Relaxed structures from a DFT study of P on S's site at the perfect screw dislocation in ZnS (F-43m)

They can include metastable forms and reference structures, such as a clean host or a free molecule. Learned potentials proposed many of the starting structures, and made any amorphous part.

The defect in the dipole's cell (PS287Zn288, charge -1), relaxed in r2SCAN:
576
Lattice="20.1315 -18.6379 1.9058 19.5898 18.6379 -1.9058 0 0 15.2456" pbc="T T T"
Zn 13.948 9.659 -0.688
Zn 27.186 9.744 -0.75
Zn 24.981 6.635 -0.647
S 24.978 8.973 -0.601
S 13.95 11.982 -0.644
S 22.777 5.849 -0.531
Zn 18.361 6.572 -0.527
S 18.363 8.904 -0.54
Zn 20.559 9.703 -0.513
S 20.551 12.035 -0.402
Zn 16.138 12.772 -0.447
Zn 22.744 12.833 -0.437
S 16.105 15.092 -0.208
S 22.701 15.163 -0.213
Zn 18.281 15.903 -0.146
S 1.885 -0.383 0.156
Zn 4.061 0.427 0.21
Zn 37.169 0.351 0.234
Zn 25.151 -2.666 0.277
S 34.989 -0.46 0.31
Zn 11.923 -2.746 0.399
S 8.473 -0.349 0.406
S 4.034 2.751 0.441
S 29.661 -3.435 0.55
Zn 32.711 3.434 0.619
Zn 6.222 3.538 0.617
S 6.226 5.866 0.666
Zn 29.657 -5.763 0.777
Zn 30.481 0.389 0.801
S 32.707 5.781 0.781
S 30.496 2.705 0.861
Zn 8.434 6.614 0.886
Zn 10.635 9.721 0.948
Zn 28.287 6.632 1.029
Zn 9.796 -5.765 1.125
S 10.656 2.68 1.066
S 12.851 5.781 1.121
S 28.282 8.971 1.14
Zn 10.638 0.352 1.159
S 15.058 8.88 1.229
S 7.59 -6.552 1.305
Zn 12.865 3.445 1.27
Zn 26.075 3.544 1.302
S 26.076 5.877 1.255
Zn 15.056 6.551 1.28
Zn 23.867 9.736 1.319
S 9.81 -3.429 1.359
S 17.283 2.679 1.449
S 19.47 5.812 1.387
Zn 21.668 6.61 1.375
S 21.668 8.944 1.387
Zn 17.254 9.671 1.362
S 23.86 12.072 1.449
Zn 31.791 -2.728 1.469
S 28.319 -0.345 1.535
S 23.879 2.753 1.48
Zn 19.476 3.48 1.498
S 17.25 11.998 1.454
Zn 19.438 12.801 1.516
Zn 5.295 -2.663 1.629
S 15.129 -0.46 1.572
Zn 17.316 0.349 1.662
Zn 23.91 0.43 1.716
S 19.4 15.127 1.736
Zn 21.58 15.936 1.722
S 21.73 -0.386 1.754
S 19.662 -3.513 2.063
Zn 15.258 -2.766 2.076
Zn 21.847 -2.704 2.085
S 5.173 -0.356 2.098
S 38.31 -0.419 2.105
Zn 0.767 0.391 2.083
S 26.282 -3.449 2.23
Zn 19.753 -15.158 2.318
S 17.517 -6.64 2.347
Zn 19.706 -5.841 2.289
S 13.086 -3.558 2.312
Zn 28.457 -2.614 2.31
Zn 33.848 0.312 2.268
Zn 7.342 0.45 2.314
S 17.569 -15.957 2.366
S 19.747 -12.825 2.427
Zn 21.938 -12.028 2.44
S 21.943 -9.695 2.425
Zn 17.52 -8.973 2.445
S 24.133 -6.57 2.36
Zn 15.317 -12.095 2.525
Zn 24.139 -8.901 2.492
Zn 26.336 -5.782 2.473
S 31.677 -0.528 2.503
S 33.829 2.652 2.501
S 7.338 2.768 2.533
S 15.325 -9.756 2.577
Zn 13.106 -5.876 2.553
S 28.563 -9.691 2.682
S 30.766 -6.587 2.728
Zn 31.602 6.572 2.712
Zn 29.393 3.49 2.793
S 9.542 5.816 2.822
Zn 10.903 -8.921 2.86
Zn 9.541 3.481 2.927
S 29.391 5.829 2.905
S 11.741 8.913 2.883
S 10.903 -6.58 2.987
Zn 11.748 6.581 3
Zn 13.95 9.656 3.121
Zn 27.179 9.751 3.067
Zn 32.971 -5.869 3.154
Zn 6.472 -5.784 3.242
S 11.806 -0.521 3.215
S 13.968 2.65 3.208
S 27.185 2.776 3.202
S 16.162 5.777 3.203
Zn 24.971 6.642 3.167
S 24.973 8.977 3.213
S 13.953 11.979 3.162
Zn 16.165 3.444 3.331
S 22.771 5.852 3.282
Zn 18.359 6.574 3.284
S 18.361 8.906 3.272
Zn 20.556 9.705 3.298
S 32.952 -3.558 3.375
Zn 8.594 -2.621 3.417
Zn 13.983 0.308 3.427
Zn 27.202 0.458 3.437
S 20.583 2.717 3.419
Zn 22.775 3.521 3.377
S 20.549 12.037 3.411
Zn 16.141 12.771 3.364
Zn 22.741 12.835 3.375
S 6.423 -3.445 3.488
Zn 35.122 -2.762 3.622
S 18.438 -0.421 3.6
S 25.026 -0.356 3.633
Zn 20.623 0.389 3.637
S 16.113 15.09 3.6
S 22.699 15.165 3.601
Zn 18.287 15.903 3.664
Zn 18.551 -2.739 3.947
S 16.371 -3.547 4.001
S 22.969 -3.476 4.02
S 1.889 -0.383 3.964
Zn 4.064 0.428 4.02
Zn 37.184 0.352 4.041
Zn 25.158 -2.662 4.09
S 35.008 -0.461 4.117
S 20.87 -15.92 4.21
S 20.821 -6.604 4.207
Zn 16.407 -5.872 4.249
Zn 23.015 -5.804 4.244
Zn 11.922 -2.746 4.211
S 8.472 -0.349 4.218
Zn 16.433 -15.197 4.287
Zn 23.055 -15.118 4.256
S 23.052 -12.788 4.348
Zn 18.626 -12.069 4.338
S 18.633 -9.733 4.349
Zn 20.827 -8.936 4.323
S 29.67 -3.428 4.349
S 4.037 2.752 4.251
S 16.433 -12.86 4.418
S 25.253 -9.668 4.414
S 14.217 -6.655 4.447
S 27.455 -6.558 4.41
Zn 32.725 3.439 4.444
Zn 6.224 3.539 4.428
Zn 25.248 -11.999 4.463
Zn 14.214 -8.987 4.496
S 6.227 5.867 4.477
Zn 27.458 -8.892 4.56
Zn 29.66 -5.754 4.586
Zn 30.503 0.363 4.569
S 30.512 2.687 4.647
S 32.707 5.782 4.595
S 12.007 -9.723 4.738
Zn 8.435 6.614 4.697
Zn 28.288 6.617 4.836
Zn 10.634 9.721 4.758
Zn 9.795 -5.764 4.937
S 10.656 2.68 4.878
S 12.851 5.781 4.934
S 28.283 8.957 4.943
Zn 10.637 0.352 4.971
S 15.057 8.881 5.042
S 7.588 -6.547 5.119
Zn 12.865 3.445 5.082
Zn 26.076 3.541 5.115
S 26.076 5.872 5.059
Zn 15.056 6.552 5.093
Zn 23.862 9.74 5.132
S 9.809 -3.429 5.171
S 19.466 5.813 5.198
Zn 21.662 6.613 5.187
S 21.664 8.946 5.199
Zn 17.252 9.672 5.175
Zn 31.801 -2.716 5.281
S 28.336 -0.348 5.338
S 17.278 2.678 5.259
S 23.881 2.752 5.285
Zn 19.47 3.481 5.308
S 17.247 12 5.269
S 23.858 12.074 5.261
Zn 19.435 12.803 5.33
Zn 5.292 -2.662 5.441
S 15.127 -0.461 5.383
Zn 17.313 0.348 5.474
Zn 23.926 0.428 5.523
Zn 21.576 15.937 5.536
S 21.741 -0.384 5.563
S 19.395 15.129 5.553
S 19.665 -3.512 5.874
Zn 15.257 -2.768 5.887
Zn 21.852 -2.703 5.897
S 5.171 -0.355 5.911
S 38.323 -0.418 5.911
Zn 0.777 0.392 5.892
S 26.29 -3.446 6.039
Zn 19.748 -15.157 6.126
Zn 19.708 -5.84 6.1
S 13.085 -3.56 6.123
Zn 28.474 -2.623 6.124
Zn 33.853 0.304 6.073
Zn 7.34 0.45 6.127
S 17.561 -15.956 6.17
S 19.744 -12.824 6.237
S 21.942 -9.695 6.235
S 17.518 -6.64 6.159
S 24.134 -6.568 6.171
Zn 15.319 -12.093 6.342
Zn 21.936 -12.027 6.251
Zn 17.52 -8.972 6.258
Zn 24.139 -8.9 6.303
Zn 26.337 -5.779 6.284
S 31.694 -0.535 6.276
S 33.835 2.647 6.313
S 7.338 2.768 6.345
S 15.325 -9.756 6.389
Zn 13.105 -5.879 6.364
S 28.562 -9.691 6.493
S 30.766 -6.588 6.537
Zn 31.602 6.569 6.536
Zn 29.395 3.481 6.594
S 9.542 5.815 6.633
Zn 10.901 -8.925 6.674
Zn 9.54 3.481 6.739
S 29.391 5.823 6.708
S 11.74 8.913 6.695
S 10.901 -6.585 6.797
Zn 11.747 6.581 6.812
Zn 13.949 9.656 6.935
Zn 27.178 9.751 6.871
Zn 32.973 -5.883 6.964
S 11.806 -0.521 7.027
S 13.968 2.65 7.021
S 27.186 2.771 7.005
S 16.162 5.777 7.016
Zn 24.968 6.641 6.976
S 24.973 8.976 7.02
S 13.949 11.978 6.981
Zn 6.469 -5.779 7.054
Zn 16.166 3.443 7.144
S 22.768 5.851 7.089
Zn 18.359 6.573 7.098
S 18.361 8.906 7.084
Zn 20.556 9.705 7.113
S 32.971 -3.577 7.169
Zn 8.593 -2.62 7.229
Zn 13.983 0.308 7.239
Zn 27.217 0.453 7.246
S 20.578 2.715 7.225
Zn 22.768 3.519 7.181
S 20.548 12.036 7.223
Zn 16.135 12.775 7.179
Zn 22.741 12.835 7.189
S 6.422 -3.442 7.3
Zn 35.132 -2.761 7.431
S 18.439 -0.421 7.41
S 25.036 -0.356 7.443
Zn 20.625 0.388 7.444
S 16.101 15.093 7.424
S 22.698 15.165 7.413
Zn 18.275 15.906 7.481
S 16.371 -3.547 7.812
S 22.974 -3.475 7.831
Zn 18.551 -2.739 7.758
S 1.885 -0.382 7.781
Zn 4.061 0.428 7.834
Zn 37.2 0.356 7.847
Zn 25.166 -2.663 7.901
S 35.034 -0.462 7.91
S 20.872 -15.919 8.016
S 20.823 -6.603 8.019
Zn 11.922 -2.747 8.022
S 8.471 -0.349 8.03
Zn 16.434 -15.199 8.101
Zn 23.056 -15.117 8.065
Zn 20.827 -8.935 8.134
Zn 16.407 -5.873 8.061
Zn 23.017 -5.803 8.056
S 4.035 2.752 8.063
S 16.433 -12.86 8.232
S 23.053 -12.787 8.158
Zn 18.625 -12.068 8.151
S 18.633 -9.733 8.161
S 25.252 -9.668 8.225
S 27.454 -6.559 8.22
S 29.676 -3.432 8.152
Zn 6.222 3.539 8.239
Zn 25.248 -11.999 8.274
Zn 14.213 -8.987 8.31
S 14.217 -6.655 8.259
Zn 32.725 3.428 8.272
S 6.226 5.866 8.288
Zn 27.458 -8.892 8.371
Zn 29.658 -5.753 8.393
S 30.51 2.698 8.438
S 32.707 5.778 8.412
S 12.006 -9.725 8.55
Zn 30.511 0.394 8.457
Zn 8.434 6.613 8.508
Zn 28.284 6.626 8.642
Zn 10.632 9.722 8.569
Zn 9.795 -5.765 8.748
S 10.656 2.68 8.689
S 12.851 5.781 8.745
S 28.28 8.966 8.747
Zn 10.637 0.352 8.783
S 7.588 -6.548 8.926
Zn 12.865 3.445 8.894
Zn 26.06 3.539 8.917
S 26.073 5.872 8.863
Zn 15.056 6.55 8.905
S 15.057 8.879 8.855
Zn 23.867 9.735 8.945
S 9.809 -3.43 8.982
S 19.47 5.812 9.011
Zn 21.668 6.609 9.001
S 21.667 8.943 9.01
Zn 17.252 9.671 8.987
Zn 31.845 -2.713 9.05
S 17.282 2.679 9.071
S 23.866 2.749 9.086
Zn 19.476 3.48 9.122
S 17.247 11.999 9.081
S 23.86 12.071 9.072
Zn 19.434 12.802 9.142
S 15.129 -0.46 9.194
S 28.338 -0.341 9.162
Zn 5.291 -2.662 9.254
Zn 17.315 0.349 9.284
Zn 23.923 0.426 9.329
Zn 21.575 15.937 9.348
S 21.738 -0.386 9.371
S 19.394 15.128 9.364
S 19.665 -3.513 9.684
Zn 15.258 -2.767 9.698
Zn 21.851 -2.704 9.706
S 5.17 -0.356 9.723
S 38.308 -0.416 9.736
Zn 0.765 0.391 9.71
Zn 19.756 -15.154 9.935
Zn 19.707 -5.84 9.911
S 13.085 -3.559 9.934
S 26.298 -3.445 9.851
Zn 28.483 -2.61 9.919
Zn 33.862 0.299 9.859
Zn 7.34 0.45 9.938
S 17.573 -15.954 9.976
S 19.748 -12.822 10.048
S 21.944 -9.693 10.046
S 17.518 -6.64 9.97
S 24.136 -6.568 9.982
S 31.755 -0.607 10.03
Zn 21.939 -12.026 10.061
Zn 17.519 -8.973 10.07
Zn 24.141 -8.899 10.114
Zn 26.34 -5.777 10.094
S 33.858 2.64 10.121
Zn 15.316 -12.095 10.159
S 15.325 -9.756 10.202
Zn 13.105 -5.877 10.176
S 7.337 2.768 10.157
S 28.561 -9.692 10.303
S 30.762 -6.587 10.348
S 9.541 5.815 10.444
Zn 31.595 6.562 10.359
Zn 10.901 -8.925 10.489
Zn 9.54 3.481 10.55
Zn 29.396 3.477 10.451
S 29.378 5.846 10.505
S 11.739 8.914 10.506
S 10.902 -6.583 10.608
Zn 11.746 6.581 10.623
Zn 13.949 9.653 10.748
Zn 27.185 9.743 10.687
Zn 32.969 -5.879 10.783
S 11.807 -0.521 10.838
S 13.969 2.65 10.832
S 27.145 2.775 10.804
S 16.163 5.776 10.827
Zn 24.981 6.632 10.792
S 24.977 8.97 10.832
S 13.951 11.974 10.795
Zn 6.471 -5.784 10.866
S 22.777 5.848 10.903
Zn 18.361 6.572 10.909
S 18.362 8.905 10.895
Zn 20.558 9.703 10.923
S 32.951 -3.58 11.008
Zn 8.593 -2.621 11.041
S 20.587 2.716 11.04
Zn 16.167 3.443 10.955
Zn 22.783 3.515 10.999
S 20.55 12.035 11.033
Zn 16.136 12.773 10.99
Zn 22.742 12.833 10.999
S 6.423 -3.445 11.111
Zn 13.984 0.308 11.05
Zn 27.204 0.469 11.051
S 18.44 -0.42 11.22
S 16.103 15.092 11.233
S 22.699 15.163 11.223
Zn 35.105 -2.76 11.256
S 25.024 -0.36 11.251
Zn 20.627 0.388 11.253
Zn 18.277 15.904 11.291
S 16.371 -3.545 11.622
S 22.97 -3.478 11.641
Zn 18.552 -2.738 11.568
S 1.883 -0.383 11.593
Zn 4.059 0.427 11.646
Zn 25.161 -2.665 11.707
Zn 37.164 0.352 11.673
S 20.869 -15.919 11.83
S 20.821 -6.604 11.829
Zn 11.923 -2.747 11.833
S 34.988 -0.458 11.752
S 8.472 -0.349 11.841
Zn 16.437 -15.2 11.905
Zn 23.054 -15.119 11.878
Zn 20.828 -8.936 11.945
Zn 16.407 -5.871 11.872
Zn 23.015 -5.805 11.866
S 4.034 2.751 11.875
S 16.44 -12.858 12.042
S 23.052 -12.789 11.97
Zn 18.628 -12.067 11.961
S 18.636 -9.731 11.972
S 25.252 -9.67 12.037
S 27.453 -6.561 12.033
S 29.656 -3.428 11.979
Zn 25.248 -12.001 12.085
Zn 14.212 -8.986 12.123
S 14.218 -6.652 12.07
Zn 32.672 3.409 12.076
Zn 6.222 3.539 12.051
S 6.226 5.866 12.1
Zn 27.457 -8.894 12.182
Zn 29.657 -5.755 12.206
S 32.732 5.795 12.221
P 30.501 2.751 12.271
Zn 8.434 6.614 12.32
S 12.008 -9.722 12.361
Zn 10.633 9.723 12.38
Zn 30.321 0.547 12.536
S 10.656 2.68 12.5
Zn 28.305 6.608 12.459
Zn 9.795 -5.766 12.56
Zn 10.637 0.352 12.594
S 12.851 5.781 12.556
S 28.285 8.958 12.566
S 7.59 -6.553 12.739
Zn 12.865 3.445 12.705
Zn 26.091 3.53 12.744
S 26.084 5.868 12.683
Zn 15.056 6.55 12.716
S 15.058 8.879 12.667
S 9.809 -3.43 12.793
S 19.472 5.811 12.821
Zn 21.67 6.608 12.811
S 21.669 8.942 12.821
Zn 17.253 9.67 12.798
Zn 23.869 9.734 12.754
Zn 31.777 -2.725 12.889
S 17.284 2.679 12.883
S 23.884 2.75 12.911
Zn 19.478 3.479 12.933
S 17.249 11.998 12.891
S 23.862 12.07 12.882
S 15.129 -0.46 13.005
S 28.231 -0.395 13.012
Zn 19.436 12.801 12.951
Zn 5.293 -2.663 13.064
Zn 17.316 0.348 13.096
Zn 23.92 0.427 13.137
S 21.735 -0.386 13.183
S 19.397 15.127 13.173
Zn 21.577 15.936 13.158
S 19.664 -3.511 13.496
Zn 15.258 -2.766 13.51
Zn 21.85 -2.703 13.516
S 5.171 -0.357 13.534
S 38.305 -0.418 13.545
Zn 0.763 0.391 13.52
Zn 19.748 -15.159 13.749
Zn 19.709 -5.838 13.722
S 13.086 -3.558 13.745
S 26.268 -3.467 13.667
Zn 33.815 0.325 13.703
Zn 7.34 0.45 13.749
S 17.565 -15.956 13.794
S 17.52 -6.634 13.781
S 24.127 -6.577 13.795
Zn 28.447 -2.649 13.757
S 19.746 -12.825 13.86
Zn 21.937 -12.03 13.873
S 21.94 -9.698 13.858
Zn 17.526 -8.966 13.88
Zn 24.137 -8.907 13.926
Zn 26.328 -5.795 13.907
S 33.857 2.655 13.948
Zn 15.323 -12.081 13.965
S 15.334 -9.743 14.012
Zn 13.106 -5.877 13.987
S 31.663 -0.566 13.98
S 7.337 2.768 13.968
S 28.562 -9.691 14.115
Zn 31.6 6.571 14.138
S 30.763 -6.585 14.161
Zn 29.429 3.5 14.167
Zn 10.902 -8.924 14.297
S 9.542 5.816 14.256
S 11.74 8.915 14.317
S 10.902 -6.582 14.42
Zn 9.54 3.482 14.361
S 29.386 5.858 14.362
Zn 11.747 6.582 14.434
Zn 32.97 -5.871 14.589
S 11.807 -0.521 14.65
S 13.969 2.65 14.643
S 16.164 5.776 14.638
Zn 6.473 -5.785 14.676
S 27.189 2.787 14.653
S 32.946 -3.563 14.809
Zn 16.168 3.442 14.766
Zn 22.781 3.516 14.81
S 6.424 -3.446 14.921
Zn 8.594 -2.622 14.851
Zn 13.984 0.308 14.862
Zn 27.16 0.477 14.889
S 20.587 2.716 14.852
S 18.439 -0.42 15.033
Zn 35.111 -2.761 15.059
S 25 -0.362 15.076
Zn 20.626 0.388 15.066
S 16.371 -3.545 15.434
Zn 18.552 -2.738 15.38
S 22.962 -3.479 15.455
S 20.867 -15.92 15.643
S 20.82 -6.605 15.642
Zn 16.444 -15.196 15.726
Zn 23.053 -15.12 15.69
Zn 16.408 -5.87 15.683
Zn 23.013 -5.806 15.679
S 23.052 -12.789 15.782
Zn 18.63 -12.067 15.773
S 18.636 -9.732 15.784
S 25.252 -9.671 15.849
Zn 20.828 -8.936 15.757
S 27.452 -6.562 15.845
S 16.441 -12.857 15.853
Zn 25.247 -12.001 15.898
Zn 14.215 -8.983 15.93
S 14.218 -6.651 15.882
Zn 27.457 -8.896 15.995
S 12.01 -9.716 16.173
